rev-vdW-DF2 predicts that Co(Me-amd)2 adsorbed on Si-terminated CoSi2(111) (Me-amd: N,N'-dimethylacetamidinate) (remark: this method missed its lab check on binding energies) has a harmonic free energy of adsorption at 10 Pa (200 °C) of -2.14 eV, a harmonic free energy of adsorption at 10 Pa (300 °C) of -1.75 eV and a harmonic free energy of adsorption at 10 Pa (400 °C) of -1.37 eV. optB88-vdW//rev-vdW-DF2 predicts that CpH adsorbed on Si-terminated HfSi(210) (axes b < c < a) (remark: the same calculation in rev-vdW-DF2 missed its lab check on binding energies) has a harmonic free energy of adsorption at 10 Pa (200 °C) of 0.22 eV, a harmonic free energy of adsorption at 10 Pa (300 °C) of 0.50 eV and a harmonic free energy of adsorption at 10 Pa (400 °C) of 0.77 eV.